Task: estimate the HSE06 result for Si dangling bond back-bonded to two N and one O near the Si2N2O/Si(001) interface (3.5 Å into the amorphous Si2N2O from interface 1, total charge +1, reaction: among the atoms of Si-H + H on an anion, a step that breaks O-H and forms H-H) (remark: one path at one site in one model; a more direct path may be much lower; the H2 is bound to the site; not checked against measurements).
Answer: energy of the transition state relative to the neutral dangling bond alone, H2 in the gas and a hole at the valence edge of Si 0.04 eV

Task: estimate the RPBE//rev-vdW-DF2 result for the reaction Ni(iPr-amd)2* → Ni(iPr-amd)* + iPr-amd* on Ni/Si-terminated NiSi(111) precovered with 2.6 H per nm² (1.54 nm² cell, iPr-amd: N,N'-diisopropylacetamidinate) (remark: the layer rearranges into a higher form than its reference, and a lower one may exist).
Answer: energy of the transition state relative to the gas-phase reactant -0.01 eV and energy of the transition state less that on the clean surface, both relative to the gas -0.87 eV

Task: estimate the r2SCAN result for an In atom (neighbours O at 2.01, 2.06, 2.13 and 2.13 Å; nearest metal In at 3.17 Å; 2.3 Å from the defect) at an O vacancy (charge +1; the missing O was bonded to 2 In and 1 Zn; nearest metals Zn at 1.9 Å, In at 2.3 Å, In at 2.5 Å, Ga at 3.1 Å and Ga at 3.8 Å) in amorphous InGaZnO4 of low density (5.24 g/cm³) (remark: a learned potential made the glass; this form is never the stable one in HSE06).
Answer: net s spin on the atom (in its PAW sphere) 0.012 electrons, net p spin on the atom (in its PAW sphere) 0.006 electrons and net d spin on the atom (in its PAW sphere) 0.005 electrons

Task: estimate the HSE06 on r2SCAN geometries result for a Ga atom (neighbours O at 1.86, 1.91 and 2.07 Å; nearest metal Zn at 3.17 Å; 1.57 Å from the defect) with the most spin in its sphere at an O vacancy (charge +1; the missing O was bonded to 2 Ga and 1 Zn; nearest metals Ga at 1.6 Å, Zn at 2.6 Å, Ga at 2.7 Å, Ga at 3.1 Å and Zn at 3.2 Å) in gallium zinc oxide (amorphous, 1 Ga per 1 Zn) (remark: not checked against measurements; a learned potential made the glass; this method's Ga and In couplings were 30 to 70% too small in two measured radicals; the isotropic part lacks core polarization; this form is never the stable one in HSE06).
Answer: isotropic ⁶⁹Ga hyperfine coupling 4338 MHz, principal ⁶⁹Ga hyperfine value (smallest in size) 4263 MHz, principal ⁶⁹Ga hyperfine value (middle in size) 4265 MHz and principal ⁶⁹Ga hyperfine value (largest in size) 4485 MHz

Q: What does HISS give for an O vacancy with added N near the interface of amorphous Al2O3 on bixbyite In2O3(001) (2.4 Å into the bixbyite In2O3 from interface 1) (remark: one site in one model; not checked against measurements)?
A: The passivation reaction energy (negative if exothermic) exchanging atoms with N2 molecules (Fermi level at mid-gap of bixbyite In2O3) is 3.16 eV and the passivation reaction energy (negative if exothermic) from NH3, releasing 3/2 H2 (Fermi level at mid-gap of bixbyite In2O3) is 4.38 eV.

Q: What does CCSD(T)//ωB97X-D3(BJ) give for the gas-phase dissociative electron attachment e⁻ + Me2SO → CH3SO + CH3⁻ (parent molecule: dimethyl sulfoxide) (remark: not checked against measurements)?
A: The thermochemical threshold energy at 0 K is 2.19 eV.

Q: What does r2SCAN ΔSCF on r2SCAN+rVV10 geometries give for a Si atom (in C4H11NSi; bonded to 2 C and N, and to N of the surface) of reacted SiMe3(NMe2) (split into C4H11NSi (on N and Si), H (on N) and CH3 (on Si)) on pristine β-Si3N4(0001) (adsorbed at an areal density of 0.67/nm²) (remark: its lab check passed, but had no case like this; the surface is metastable, as it has a lower form; other products may be lower)?
A: The core-level Si 2p3/2 binding energy (from the vacuum level of the adsorbate-free surface, calibrated to one measured line) is 107.78 eV, the core-level Si 2p3/2 binding-energy shift (relative to the substrate's own line) is 0.97 eV, the initial-state part of the Si 2p3/2 shift (relative to the substrate's own line) is 1.00 eV and the final-state (screening) part of the Si 2p3/2 shift (relative to the substrate's own line) is -0.03 eV.

Q: What does ωB97M-V//ωB97X-D3(BJ) give for the gas-phase dissociation AlMe(OMe)⁻ → AlMe + OCH3⁻ (remark: not checked against measurements)?
A: The dissociation energy at 0 K is 2.88 eV.